* near-interfacial V_O in an amorphous Al2O3/InGa3Zn2O8 bilayer, both layers amorphous, layer: amorphous Al2O3, distance from interface 1: 1.9 Å, bonded atoms: 2 Al + 1 Ga: TASK (remark: one site in one model; a nearby site is lower; a lower state of another sort isn't counted; a lower structure may be missing; the same calculation in HSE06 missed its lab check) +2/0 trap level above the valence band edge of amorphous InGa3Zn2O8 2.53 eV